[GGA-PBEsol] Al8Mo2W (C2/m), Hg(Al) (next to 8 Al, 3 Mo and 1 W), on 1 of 24 sublattice sites: substitutional energy = 1.6 eV
[r2SCAN+rVV10] ZrSn2S4Se2 (C2/m), sheet, 1 layer: average electron effective mass = 0.64 m₀
[LDA+U] PoTb (Fm-3m): mean density of states in a window of roughly ±0.2 eV centred on EF = 3.929 states/eV per atom, avg. Fermi velocity vF = 0.886 10⁵ m/s, degree of spin polarisation around EF = -86.75 %, largest local spin magnetic moment μ_spin = 5.618 μB
[GGA-PBEsol] Al2LaSc (Fm-3m): mean density of states in a window of roughly ±0.4 eV centred on EF = 0.502 states/eV per atom
[HSE06+D3(BJ)] HfTaSnS6 (P3m1), F substituting for S (site 3 of 6), 1 in 24: mean density of states in a window of roughly ±0.4 eV centred on EF = 0.238 states/eV per atom
[r2SCAN+rVV10] AtCl5La2 (Pm), neutral Vac(Cl) (site 1 of 5), calculated in a cell of 32 atoms: calculated width of the largest electronic gap close to EF = 2.603 eV, calculated energy gap between occupied and unoccupied states = 0.572 eV
[r2SCAN meta-GGA] ZrVRh6 (P4/mmm): mean density of states in a window of roughly ±0.4 eV centred on EF = 0.728 states/eV per atom
[r2SCAN+D3(BJ)] SbP (P-1), sheet, 1 layer: average nearest-neighbor distance = 2.388 Å, vertical distance between the top and bottom atoms = 2.732 Å, length of lattice vector a = 3.195 Å, lattice constant b = 11.65 Å
[DFT-LDA] Mo2S8VW (P3m1), As(S) (site 4 of 8), on 1 of 24 sublattice sites: mean density of states in a window of roughly ±0.4 eV centred on EF = 0.260 states/eV per atom, total spin magnetic moment of the cell = 0.004 μB, largest local spin magnetic moment μ_spin = 0.002 μB
[r2SCAN meta-GGA] Co2Cr2NbV3 (I4mm) (remark: doubtful): E_f = 0.0 eV atom⁻¹
[HSE06 hybrid DFT] Ba3Nb2S7 (I4/mmm), neutral S(i), 24-atom supercell, referenced to the pure elements (remark: doubtful: it includes the strain energy of another functional's geometry): defect formation enthalpy ΔHf = 0.7 eV
[r2SCAN+D3(BJ)-ATM] Pd3AuCu2Sn8 (Pm): mean density of states in a window of roughly ±0.4 eV centred on EF = 0.362 states/eV per atom